Simulation summary

HSE06 run on carbon dioxide (space group Pa-3, #205) (remark: doubtful: it includes the strain energy of another functional's geometry) finished: relative energy vs. the P42/mnm polymorph = -7.16 meV atom⁻¹
r2SCAN+D3(BJ) run on carbon diselenide (space group Pa-3, #205) finished: relative energy vs. the P42/mnm polymorph = -15.37 meV atom⁻¹